DFT results

| crystal | system | functional | remark | result |
|---|---|---|---|---|
| unsaturated bond on a Si atom bonded to three C atoms, close to the interface of SiO2 on the polar faces of 4H-SiC, model 2 | 0.8 Å into the 4H-SiC from interface 1, the Si face, (0001), of 4H-SiC against SiO2, Fermi level at the VBM of 4H-SiC, against H2 molecules | HSE | one site in one model; not checked against measurements | E_f from the H-passivated site, q = +1 -0.29 eV; E_f from the H-passivated site, q = 0 1.48 eV; E_f from the H-passivated site, q = -1 4.41 eV |
| dangling bond on an N atom bonded to two Si, near Si3N4/polar-Al0.25Ga0.75N interfaces | 3.4 Å into the amorphous Si3N4 from interface 2, the N face, (000-1), of Al0.25Ga0.75N against Si3N4, Fermi level at the VBM of Al0.25Ga0.75N, against H2 molecules | r²SCAN | one site in one model; not checked against measurements | E_f from the H-passivated site, q = 0 1.93 eV; E_f from the H-passivated site, q = -1 3.45 eV |